We ran PBEsol+DMFT on CoRh3Fe2Ga2 (Fmmm) and found that its theoretical band gap is 0.00 eV.

When rhombohedral magnesium metasilicate (R32, #155) (at 8 gigapascals) is calculated with WC, the theoretical band gap is 5.57 eV. Experimentally, MgSiO3 (enstatite, Pbca) at ambient pressure has a band gap of 8.8 eV (300 K, normal-incidence specular reflectance).

We ran LDA on trigonal ordered In0.5Al0.5N (P3m1, #156) and found that its theoretical band gap is 0.98 eV. Experiment gives In0.5Al0.5N (alloy, wurtzite, P63mc) an optical gap of 2.56 eV (film, sputtered on sapphire, degenerate n-type 10^20-10^21 cm-3, Burstein-Moss shifted).

When monoclinic K2CaZrS4 (P2/m, #10) is calculated with GW (G0W0 from HSE06), the theoretical band gap is 2.82 eV.